First-principles data

Formula, System, Method, Remark, O 1s binding energy relative to the average for oxygen in the defect-free film [eV]
non-crystalline In2O3, "O atom (of a hydroxyl; neighbours In at 2.16 Å (which has 5 O), In at 2.33 Å (5 O), In at 2.34 Å (6 O); H at 0.967 Å; 0.97 Å from the defect) at interstitial H (charge +1; as a hydroxyl; nearest metals In at 2.7 Å, In at 2.7 Å, In at 2.7 Å, In at 2.8 Å and In at 2.9 Å)", LAK ΔSCF on r2SCAN geometries, "a learned potential made the glass; without the cell's charged background, about 0.2 eV higher per unit of positive charge", 1.65